DFT results

Sr3WO6 [I41/a] | r²SCAN+U | K0: 106 GPa
HfRa [P4/nmm] | r²SCAN+D4 | V/N: 37 A^3/atom